First-principles data

Formula & Symmetry & Method & Mean atomic volume of the MLFF-optimized structure [Å³/atom] & Formation energy from a machine learning potential at its own optimized geometries [eV/atom] & ΔE_MLIP vs. competing phases (all phases MLIP-relaxed) [meV per atom] \\
\hline
Ta₂SiTe₂ & P3̄m1, no. 164 & the learned potential PET-MAD, at its own relaxed structure and not DFT's & 24.09 & -0.352 & 200 \\
SrAg₂P₄ & I4/mmm, no. 139 & the learned potential PET-MAD, at its own relaxed structure and not DFT's & 22.04 & -0.322 & 139 \\
WSi & P213 & the learned potential PET-MAD, at its own relaxed structure and not DFT's & 14.19 & -0.194 & 39 \\
bismuth diselenide (BiSe₂) & C2/m, no. 12 & the learned potential PET-MAD, at its own relaxed structure and not DFT's & 29.11 & -0.328 & 36 \\
Ca₄Ga₃Te & Cmcm, no. 63 & the learned potential PET-MAD, at its own relaxed structure and not DFT's & 28.15 & -0.871 & 24 \\
HfSbTe & Immm, no. 71 & the learned potential PET-MAD, at its own relaxed structure and not DFT's & 25.54 & -0.731 & 3 \\
LaIrGa₂ & Cmcm, no. 63 & the learned potential PET-MAD, at its own relaxed structure and not DFT's & 20.04 & -0.835 & -9 \\
Nb₂CP₂ & P3̄m1, no. 164 & the learned potential PET-MAD, at its own relaxed structure and not DFT's & 14.83 & -0.393 & 498 \\
U₂BeB₂₄ & P4̄m2, no. 115 & the learned potential PET-OMATPES, at its own relaxed structure and not DFT's & 7.71 & -0.254 & 28 \\
CuSi₂P₂ & I4₁/amd, no. 141 & the learned potential PET-MAD, at its own relaxed structure and not DFT's & 18.15 & -0.147 & 77 \\
YNiTe & P4/nmm, no. 129 & the learned potential PET-OMATPES, at its own relaxed structure and not DFT's & 20.11 & -0.799 & 327 \\
Li₂GaBO₄ & I4̄, no. 82 & the learned potential PET-MAD, at its own relaxed structure and not DFT's & 8.88 & -2.369 & 29 \\